Calculated properties

* Ca2Sr2Sb2S (space group I4/mmm): RS-DDH calculated smallest direct gap 1.669 eV
* ScTa2In4 (space group I4/mmm): DFT-r2SCAN mean density of states in a window of roughly ±0.2 eV centred on EF 0.433 states/eV per atom